{"formula": "Ca,Nb co-doped antipolar orthorhombic Pbca HfO2 with 3.12% Ca and 6.25% Nb on the cation sites", "case": "stress-free, one quasi-random Hf29Nb2CaO64 cell", "xc": "r2SCAN+rVV10", "remark": "not checked against measurements", "total energy difference with respect to the polar Pca2_1 polymorph [meV per formula unit]": -19.7}
{"formula": "antipolar orthorhombic (Pbca) ZrO2 with S on 6.25% of the anion sites", "case": "stress-free, Zr32O60S4 cell", "xc": "r²SCAN", "remark": "not checked against measurements", "total energy difference with respect to the polar Pca2_1 polymorph [meV per formula unit]": -25.9}